Simulation summary

BiAgO2 (C2/m, monoclinic), (010) face, t_film = 8.8 Å
functional: DFT-LDA
IP: 4.86 eV

ScGeSbTe4, nanosheet
functional: vdW-DF
remark: doubtful
IP: 4.84 eV

InBr3 (C2/m), sheet, 1 layer
functional: GGA-PBE
IP: 7.26 eV

ordered Mo0.25W0.75Se1.5Te0.5, nanosheet
functional: HSE06@PBE
remark: doubtful
IP: 4.95 eV

AlGa2N3 (P3m1, trigonal), (11-20) face, t_film = 6.3 Å
functional: PBE0@PBE
IP: 7.09 eV

tetragonal SrHfO3 (I4/mcm), (100) surface, 8.6 Å film
functional: GGA-PBEsol
IP: 6.00 eV

GaScO3 (C2/m, monoclinic), (001) face, t_film = 11.7 Å
functional: DFT-LDA
IP: 6.97 eV

ordered Hf0.5Zr0.5S2 (P2_1/m, monoclinic), nanosheet, number of layers: 2
functional: r2SCAN+rVV10
IP: 6.67 eV

2H-ZnS, (11-20) face, t_film = 7.7 Å
functional: GGA-PBEsol
IP: 6.30 eV
observed: ZnS (phase not stated): ionisation energy 7.5 eV (photothreshold)

Al3As2Sb (P3m1), (11-20) surface, 6.2 Å film
functional: GGA-PBEsol
IP: 5.15 eV

InGaAlP3 (Imm2), (010) surface, 8.0 Å film
functional: GGA-PBE
IP: 5.37 eV

CdTe, thin film exposing the (110) face, approximately 14 Å thick
functional: MS2
IP: 5.37 eV

ordered Sn0.25Si0.75 (R3m, rhombohedral), (11-20) face, 8.1 Å film with H-terminated surfaces
functional: HSEsol
IP: 5.08 eV

B3SbAs2 (Imm2, orthorhombic), (010) face, t_film = 15.7 Å
functional: HSEsol
IP: 5.19 eV

Ge3Bi3Sb2AsSe12, nanosheet
functional: r2SCAN+rVV10
remark: doubtful
IP: 4.93 eV

ordered Cd0.5Zn0.5Se0.25Te0.75 (R3m, rhombohedral), (11-20) face, t_film = 11.1 Å
functional: r2SCAN+D3(BJ)
IP: 5.58 eV